Simulation summary

According to r2SCAN, Nb6InSi (Pm-3) has a density ρ of 8.24 g/cm³, an E_compound − E_competing phases of 81 meV atom⁻¹, a cohesive energy per atom of 5.91 eV atom⁻¹ and a N(EF) of 1.30 per eV per atom.
According to r2SCAN, orthorhombic La-123 has a density ρ of 6.64 g/cm³, an E_compound − E_competing phases of 5 meV atom⁻¹, a cohesive energy per atom of 5.07 eV atom⁻¹ and a N(EF) of 0.23 per eV per atom.
According to r2SCAN, Sr3Al2Si3O12 (No. 230) has a density ρ of 4.39 g/cm³, an E_compound − E_competing phases of 82 meV atom⁻¹ and a cohesive energy per atom of 6.24 eV atom⁻¹.
According to r2SCAN+rVV10, Na4In3AlTe8 (No. 9) has a density ρ of 4.61 g/cm³, an E_compound − E_competing phases of 20 meV atom⁻¹ and a cohesive energy per atom of 2.99 eV atom⁻¹.
According to PBEsol, Cs2Rb2Se (P-42m) has a density ρ of 2.74 g/cm³, an E_compound − E_competing phases of 100 meV atom⁻¹ and a N(EF) of 0.46 per eV per atom.
According to r2SCAN, Ag3In8Ga (No. 139) has a density ρ of 7.48 g/cm³, an E_compound − E_competing phases of -4 meV atom⁻¹, a cohesive energy per atom of 2.61 eV atom⁻¹ and a N(EF) of 0.33 per eV per atom.
According to r2SCAN, LiCuAl4 (P4/mmm) has a density ρ of 3.23 g/cm³, an E_compound − E_competing phases of 18 meV atom⁻¹, a cohesive energy per atom of 3.47 eV atom⁻¹ and a N(EF) of 0.25 per eV per atom.
According to r2SCAN, TiBeSi (No. 74) has a density ρ of 3.92 g/cm³, an E_compound − E_competing phases of 69 meV atom⁻¹, a cohesive energy per atom of 4.90 eV atom⁻¹ and a N(EF) of 0.25 per eV per atom.
According to LDA, Sc3NiC4 (No. 71) has a density ρ of 4.75 g/cm³, an E_compound − E_competing phases of -49 meV atom⁻¹ and a N(EF) of 0.26 per eV per atom.
According to r2SCAN, Sc2GeSe4 (No. 166) has a density ρ of 4.64 g/cm³, an E_compound − E_competing phases of 99 meV atom⁻¹ and a cohesive energy per atom of 4.52 eV atom⁻¹.
Experimentally, MnSn(BO3)2 (R-3) has a density of 4.81 g/cm³ (tusionite). According to r2SCAN+U, dolomite-type MnSn(BO3)2 has a density ρ of 4.77 g/cm³ and an E_compound − E_competing phases of -22 meV atom⁻¹.
According to r2SCAN, Mg2Hf2(CN2)3N2 (R-3m) has a density ρ of 5.18 g/cm³, an E_compound − E_competing phases of 23 meV atom⁻¹ and a cohesive energy per atom of 6.15 eV atom⁻¹.